PBEsol predicts that Fe3Co4Ni5 (No. 25) ([001], [010] shear strain component = +5.4%) has an average nearest-neighbor distance of 2.392 Å, a shortest bond length from Fe to its first coordination sphere of 2.383 Å and a maximum distance from Fe to its first-shell neighbors of 2.547 Å.

r²SCAN predicts that Cr2ZrCN2 (No. 107) ((001)-plane biaxial strain: -3.6%, cell clamped out of plane) has an average nearest-neighbor distance of 2.046 Å, a shortest bond length from Cr to its first coordination sphere of 1.973 Å and a maximum distance from Cr to its first-shell neighbors of 2.212 Å.

PBEsol gives In3GaN4 (Cm) (+2.4% biaxial strain in the (100) plane, other dimensions held) an average nearest-neighbor distance of 2.079 Å, a shortest bond length from Ga to its first coordination sphere of 1.988 Å and a maximum distance from Ga to its first-shell neighbors of 2.078 Å.

PBEsol predicts that Hf2GeTiO8 (No. 111) (in the unit cell of Hf2ZrTiO8) has an average nearest-neighbor distance of 1.917 Å and an avg. NN distance at the Ge site (8 neighbors) of 2.212 Å.